First-principles data

amorphous InGaZnO4 quenched at 270 K/ps, O atom (bonded to 2 In, 1 Ga and 1 Zn; 3.45 Å from the defect) at an O vacancy (charge 0; the missing O was bonded to 2 In, 1 Ga and 1 Zn; nearest metals Ga at 1.6 Å, In at 1.9 Å, Zn at 2.0 Å, In at 2.3 Å and In at 3.6 Å) by HSE06 on r2SCAN geometries (remark: such values missed their lab check; a learned potential made the glass) => electric quadrupole coupling constant C_Q of the O-17 nucleus -0.87 MHz